DFT results

Within r2SCAN+rVV10 with HSE06 band edges, CaF2-type NiSi2(111) deposited on monoclinic LaNbO4(110) (remark: this method failed a lab check: a barrier's change between two metals on one substrate) is found to have an electron barrier height of 2.30 eV and a hole barrier height of 2.96 eV.
Within r2SCAN, TaSc3N4 (Cmmm) is found to have a G-modulus of 187 GPa and a tensile modulus of 449 GPa.
Within r2SCAN+rVV10, orthorhombic LaRh(010) on a hexagonal MoTe2(0001) substrate (remark: this method failed a lab check: work of separation) is found to have an interface separation energy of 0.775 J m-2.
Within r2SCAN+rVV10 with HSE06 band edges, P4/nmm LaOF(100) on P-4m2 AlGaAs2(100) [zincblende (110)] is found to have a barrier height for holes going from the film to the substrate of -3.42 eV and a barrier height for electrons going from the substrate to the film of 1.22 eV.
Within r2SCAN+rVV10, monoclinic In6S7(001) on a cubic C(111) substrate is found to have a minimum interfacial distance of 1.84 Å.
cubic ZrMo2(110) on a rhombohedral LaAlO3(10-14) substrate was studied in r2SCAN+rVV10, where its minimum interfacial distance equals 2.05 Å and its potential step due to the interface dipole equals 0.777 eV.
Within r2SCAN+rVV10, Sn3Te4 (R-3m) is found to have a magnetization M of 0.00 Bohr magnetons per atom.
Within r2SCAN+rVV10 with HSE06 band edges, trigonal Ni2In3(0001) deposited on cubic GaP(111)B (remark: this method failed a lab check: a barrier's change between two metals on one substrate) is found to have an electron barrier height of 1.45 eV and a hole barrier height of 0.766 eV.